| crystal | symmetry | method | photon energy at which the direct absorption coefficient reaches 1 μm⁻¹ [eV] | calculated energy difference ΔE (absorption onset minus band gap) [eV] | photon energy at which the direct absorption coefficient reaches 10 μm⁻¹ [eV] | α_dir(589 nm) [per μm] | limiting efficiency of a 0.5-micrometre-thick solar cell based on the direct absorption spectrum [%] |
|---|---|---|---|---|---|---|---|
| Li2V2O5F2 | Cc, no. 9 | r²SCAN shifted to the HSE06 gap | 3.54 | 0.01 | 3.60 | 0.00 | 1.1 |